Compound	System	Functional	Remark	Doping-induced energy shift of the lowest sublevel of the split minority-spin conduction band minimum [eV]	Spectral weight carried by the lowest level split from the bottom of the conduction band, for minority spin [%]	Doping-induced shift of the second-lowest level of the split conduction band edge (minority spin) [eV]	Host CBM character of the second-lowest CBM-derived minority-spin level [%]
Pb-doped GaN (P63mc, 1.39% of Ga sites substituted, 6.1×10²⁰ cm⁻³)	periodic neutral impurities, r2SCAN lattice of the undoped host, spin-orbit coupling neglected	TASK on r²SCAN geometries	not checked against measurements; the conduction band edge is ill-defined	-0.378	58	0.391	41